Calculations on CH3O adsorbed on Al/Ru-terminated RuAl(110) (slab area 1.01 × 10⁻¹⁴ cm² per cell) with optB88-vdW//rev-vdW-DF2 (remark: not checked against measurements; the surface itself rearranges; at best metastable in rev-vdW-DF2; may be far too high, as forms that rebuild the surface were set aside) yield an E_f/adsorbate (mean) at 12.8 per nm², gas references CH4, H2O and H2 of 1.28 eV.
Calculations on an adlayer of atomic Al on Al/Cu-terminated η2-CuAl(001) (axes b < c < a) (slab area 1.23 × 10⁻¹⁴ cm² per cell) with r2SCAN+rVV10//rev-vdW-DF2 (remark: not checked against measurements) yield a mean formation energy per adsorbate under Al-rich conditions (μ_Al of the bulk solid) at 0.8 nm⁻² of 0.38 eV, a mean formation energy per adsorbate under Al-rich conditions (μ_Al of the bulk solid) at 2.4 nm⁻² of 0.02 eV, a mean formation energy per adsorbate under Al-rich conditions (μ_Al of the bulk solid) at 4.1 nm⁻² of -0.01 eV, a mean formation energy per adsorbate under Al-rich conditions (μ_Al of the bulk solid) at 6.5 nm⁻² of -0.01 eV, a mean formation energy per adsorbate under Al-rich conditions (μ_Al of the bulk solid) at 8.1 nm⁻² of -0.01 eV and a mean formation energy per adsorbate under Al-rich conditions (μ_Al of the bulk solid) at 10.6 nm⁻² of 0.02 eV.
With r2SCAN+rVV10//rev-vdW-DF2, we obtain for an adlayer of SiF on Si/Ti-terminated Ti5Si3(0001) (1.44 nm² cell) (remark: not checked against measurements; a forced packing, past saturation; run without spin, with rev-vdW-DF2's change with spin added; the program warned about an electronic state) an E_f/adsorbate (mean) at 15.3 per nm², gas references HF, SiH4 and H2 of -1.18 eV.
With rev-vdW-DF2, we obtain for H-covered Ni2Al3(10-11) surface with Al termination (atomic H adlayer) (slab area 1.21 × 10⁻¹⁴ cm² per cell) (remark: not checked against measurements) a mean energy of formation per adsorbate from H2(g) at 0.8 per nm² of -0.43 eV, a mean energy of formation per adsorbate from H2(g) at 4.1 per nm² of -0.33 eV, a mean energy of formation per adsorbate from H2(g) at 10.8 per nm² of -0.19 eV and a mean energy of formation per adsorbate from H2(g) at 12.4 per nm² of -0.18 eV.
With RPBE//rev-vdW-DF2, we obtain for an Al/Cu-terminated θ-CuAl2(101) slab with adsorbed CN (slab area 1.41 × 10⁻¹⁴ cm² per cell) (remark: not checked against measurements; the surface itself rearranges; at best metastable in rev-vdW-DF2) an E_f/adsorbate (mean) at 5.7 per nm², gas references CH4, NH3 and H2 of 2.76 eV.